Crystal  Space group  System  Method  Result
titanium platinum tin silicide (Ti₂Pt₂SnSi)  P4̄m2  on the lattice of Ti2Pt2GeSi  HSE  computed band gap 1.6 eV
MgBi2F12  P-1  -  rVV10  bulk modulus 24 GPa
MgPd₂Ag intermetallic  Fm3̄m  -  GGA-PBEsol  bulk modulus 131 GPa
CuPt intermetallic  Pmma  -  MACE-MPA-0 (machine-learned potential)  highest zone-centre vibration of the computed cell 209.6 cm⁻¹